r2SCAN predicts that orthorhombic Mo3Ga2B4 (space group Immm) has an elastic shear modulus of 146 GPa and a Young modulus of 366 GPa.